First-principles data

[r²SCAN+rVV10] monoclinic SrLa3Bi4 (P2/c): principal EFG component V_zz at the Sr site = 0.23 ×10²¹ V/m², quadrupole asymmetry parameter for strontium = 0.11, Sr quadrupolar coupling magnitude = 1.73 MHz, maximum strontium nuclear quadrupole resonance (NQR) frequency = 0.288 MHz
[r²SCAN] Ta2Rh5Al (Pbam): principal EFG component V_zz at the Ta site = -3.91 ×10²¹ V/m², quadrupole asymmetry parameter for tantalum = 0.49, Ta quadrupolar coupling magnitude = 300 MHz, maximum tantalum nuclear quadrupole resonance (NQR) frequency = 62.6 MHz, principal EFG component V_zz at the Al site = 1.52 ×10²¹ V/m², quadrupole asymmetry parameter for aluminum = 0.25
[r²SCAN+U+rVV10] tetragonal CdMnGeCl6 (P4_2nm): principal EFG component V_zz at the Cd site = -1.97 ×10²¹ V/m², quadrupole asymmetry parameter for cadmium = 0.26, principal EFG component V_zz at the Mn site = -0.89 ×10²¹ V/m², quadrupole asymmetry parameter for manganese = 0.39, Mn quadrupolar coupling magnitude = 7.14 MHz, maximum manganese nuclear quadrupole resonance (NQR) frequency = 2.08 MHz
[r²SCAN] tetragonal Y5RhAg4 (P4/mmm): principal EFG component V_zz at the Rh site = -0.81 ×10²¹ V/m², quadrupole asymmetry parameter for rhodium = 0.00